{"compound": "uranium nickel silicide (UNi₅Si₃)", "space_group": "P4/mmm", "method": "PET-OMat-S (machine-learned potential)", "E_f [eV per atom]": -0.5}